DFT results

crystal	symmetry	method	remark	total magnetic moment per atom [μ_B/atom]
Sm2W2C3	C2/m, #12	DFT-r2SCAN	4f moments left out	0.00